Simulation summary

crystal & space group & theory & remark & result \\
\hline
Mg$_{2}$Ti$_{3}$Ag & #123 & r2SCAN & doubtful & density of states within about 0.2 eV of the Fermi level 0.599 states/eV per atom; spin polarisation near the Fermi level 4.39 %; largest spin moment on one atom 1.224 μB; Drude plasma energy (mean over directions) 2.858 eV; Drude plasma energy (in the basal plane) 3.317 eV; Drude plasma energy (along c) 1.585 eV \\
TaNb$_{5}$ & #65 & MS1 & - & density of states within about 0.2 eV of the Fermi level 1.457 states/eV per atom \\
Lu2AgSn & Fm-3m & rev-vdW-DF2 & - & density of states within about 0.2 eV of the Fermi level 0.963 states/eV per atom; mean Fermi velocity 3.169 10⁵ m/s \\
HfS & #194 & r2SCAN & - & density of states within about 0.2 eV of the Fermi level 0.281 states/eV per atom; mean Fermi velocity 5.261 10⁵ m/s; Drude plasma energy (mean over directions) 3.888 eV; Drude plasma energy (in the basal plane) 3.869 eV; Drude plasma energy (along c) 3.927 eV; resistivity times mean free path, ρλ (mean over directions) 20.95 10⁻¹⁶ Ω m² \\